[PBE+rVV10L] Zn₂NCl (space group P3m1, no. 156) (remark: without LO-TO splitting): maximum zone-center phonon frequency (no LO-TO splitting) = 579 cm-1
[PET-OMAD-S+D3(BJ) (machine-learned potential)] Ca₃P₄ (space group Fdd2, no. 43) (remark: without LO-TO splitting): maximum zone-center phonon frequency (no LO-TO splitting) = 443 cm-1